Computed values

HSE06-D3(BJ)//r²SCAN+rVV10 run on non-crystalline HfO2 with 6.7 surface OH groups per square nanometer, reaction O-H* + Hf(NMe2)4 → O-Hf(NMe2)3* + HNMe2 (Hf(NMe2)4 = tetrakis(dimethylamido)hafnium) at a full inhibitor layer of butyl(dimethylamino)dimethylsilane (bound by SiMe2(nBu)(NMe2) + H* → SiC6H15* + C2H7N; 2.5 per nm²), 1.19 nm² supercell (remark: not checked against measurements; a surface atom is drawn up, over an unknown barrier; one patch of a glass that a learned potential made) finished: reaction energy with the products still adsorbed, referenced to the separated reactants = 1.43 eV